First-principles data

Within r2SCAN+rVV10, the etch step (*Si)2(*SiH)Si(OH) + HBr(g) → (*Si)2(*SiH)SiBr + H2O(g) (HBr replacing OH) on Si(100)-(2×1) with one OH and one H on each dimer, all OH on the same side of the dimer row (1.18 nm^2 surface supercell) (remark: not checked against measurements) is found to have an E_ads before reaction (negative = bound) of -0.51 eV, an energy of reaction between the separated reactants and the separated products of -0.28 eV, a reaction energy from the separated reactants to the adsorbed products, before desorption of -0.67 eV and an E_des(product) of 0.39 eV. Within ωB97M-V//r2SCAN+rVV10 with a CCSD(T) cluster correction, the reaction O-H* + Si(OMe)4 → O-Si(OMe)3* + MeOH (first ligand exchange) on amorphous SiO2 with an areal OH density of 4.1 groups/nm² (periodic surface cell, 1.45 nm²) (remark: not checked against measurements; one patch of a glass that a learned potential made) is found to have an E_ads before reaction (negative = bound) of -1.29 eV, an E(separated products) − E(separated reactants) of -0.56 eV, a reaction energy from separated reactants to adsorbed products, before desorption of -0.91 eV and an energy required to desorb the gaseous product of 0.34 eV. The reaction N-H* + SiH3(NiPr2) → N-SiH2(NiPr2)* + H2 (first ligand exchange) on β-Si3N4(0001) slab with 6.0 NH2 and 6.0 NH surface sites per nm² (slab area 1.50 nm² per cell) was studied in HSE06-D3(BJ)//r2SCAN+rVV10 with a ωB97M-V cluster correction (remark: not checked against measurements), where its adsorption energy E_ads of the reactant (negative = exothermic) equals -0.62 eV, its net energy change from isolated reactants to isolated products equals -1.04 eV, its reaction energy from isolated reactants to adsorbed products (before desorption) equals -1.12 eV and its ΔE_des (gaseous product) equals 0.08 eV. The reaction PH3(g) → PH2* + H* (dissociative adsorption) at the two atoms of one dimer (bare Ge and bare Ge) on otherwise Cl-passivated Ge(001)-2×1 surface (periodic surface cell, 2.56 nm²) was studied in HSE06-D3(BJ)//r2SCAN+rVV10 (remark: not checked against measurements), where its E_ads before reaction (negative = bound) equals -1.61 eV and its reaction energy relative to the separated reactants equals -1.83 eV. Within HSE06-D3(BJ)//r2SCAN+rVV10, the reaction H(g) + H* → H2(g) (abstraction by a radical) at a surface C atom at a step's edge on H-terminated 4H-SiC(0001) with bilayer steps (periodic surface cell, 2.62 nm²) (remark: not checked against measurements) is found to have an E_ads before reaction (negative = bound) of -0.04 eV, an E(separated products) − E(separated reactants) of -0.04 eV, a reaction energy from separated reactants to adsorbed products, before desorption of -0.12 eV and an energy required to desorb the gaseous product of 0.08 eV. Within ωB97M-V//r2SCAN+rVV10, the reaction SiH2Cl2(g) → SiH2Cl* + Cl* (dissociative adsorption) at the two atoms of one dimer (bare Si and bare Si) on otherwise H-terminated Si0.75Ge0.25(001)-(2×1), coherently strained to Si (−1.0% strain) (periodic surface cell, 2.36 nm²) (remark: not checked against measurements; one random arrangement of the alloy) is found to have an E_ads before reaction (negative = bound) of -0.53 eV and a reaction energy relative to the separated reactants of -2.50 eV. Within RPBE//r2SCAN+rVV10, the ligand transfer F* + HCOOH → HCOO* + HF, which hands HCOO to a top Hf atom (originally bonded to 5 F and 3 O) on fluorinated (-111) surface of monoclinic HfO2 with 18.3 F atoms per nm² (1.31 nm^2 surface supercell) (remark: not checked against measurements; the starting site has a lower form; the surface is metastable, as it has a lower form) is found to have an E_ads before reaction (negative = bound) of -0.20 eV, a reaction energy from the separated reactants to the adsorbed products, before desorption of 1.38 eV and a reaction energy ΔE = E(separated products) − E(separated reactants), lowest-energy surface structure found of -0.06 eV. The reaction O-H* + MoO2Cl2 → O-MoO2Cl* + HCl (first ligand exchange) on GaAs(110) with full OH coverage of the surface Ga sites and full H coverage of the surface As sites (one per site) (periodic surface cell, 1.35 nm²) was studied in ωB97M-V//r2SCAN+rVV10 (remark: not checked against measurements), where its E_ads before reaction (negative = bound) equals -1.23 eV, its E(separated products) − E(separated reactants) equals -0.51 eV, its energy change from the separated reactants to the separated products, at the energetically preferred site found equals -0.60 eV, its reaction energy from separated reactants to adsorbed products, before desorption equals -0.72 eV and its energy required to desorb the gaseous product equals 0.21 eV. Within r2SCAN+rVV10, the reaction GeH2(g) + Cl* → GeH2Cl* (insertion in a surface bond) at a surface Ge atom next to Si on Si(001)-(2×1):Cl (periodic surface cell, 2.36 nm²) (remark: not checked against measurements) is found to have an E_ads before reaction (negative = bound) of -0.60 eV and a reaction energy relative to the separated reactants of -2.24 eV.